First-principles data

AgCu₄Ir in P3m1, no. 156 was studied in HISS (remark: doubtful: the average over energy may be far from the value at the Fermi level itself, and can even change the other way), where its N(E) within ~0.2 eV of EF equals 0.366 states/eV per atom.